First-principles data

r²SCAN (on a learned potential's structures, which DFT didn't relax again where its forces were small, with any size correction from that potential's own relaxations) predicts that ZnBeO2 in I-42d, no. 122 (ion: O, by: vacancy, directions: 3) has a 3D O vacancy migration barrier of 1.07 eV. r²SCAN+U (on a learned potential's structures, which DFT didn't relax again where its forces were small, with any size correction from that potential's own relaxations) gives SrCu2O4 in I41/a (ion: O, by: vacancy, directions: 3) a 3D O vacancy migration barrier of 1.51 eV. r²SCAN+U (on a learned potential's structures, which DFT didn't relax again where its forces were small, with any size correction from that potential's own relaxations) predicts that CoThO3 in Pnma (ion: O, by: vacancy, directions: 3) (remark: here with no correction for the supercell's size) has a 3D O vacancy migration barrier of 0.89 eV. r²SCAN+U (on a learned potential's structures, which DFT didn't relax again where its forces were small, with any size correction from that potential's own relaxations) predicts that orthorhombic LaFeO3 in Pnma (ion: O, by: vacancy, directions: 3) has a 3D O vacancy migration barrier of 0.56 eV. r²SCAN (on a learned potential's structures, which DFT didn't relax again where its forces were small, with any size correction from that potential's own relaxations) predicts that SrLa2ZnO5 in I4/mcm, no. 140 (ion: O, by: vacancy, directions: 3) (remark: here with no correction for the supercell's size) has a 3D O vacancy migration barrier of 0.85 eV. r²SCAN (on a learned potential's structures, which DFT didn't relax again where its forces were small, with any size correction from that potential's own relaxations) predicts that Sr4IrO6 in R-3c (remark: here with no correction for the supercell's size) has a 3D O vacancy migration barrier of 1.14 eV.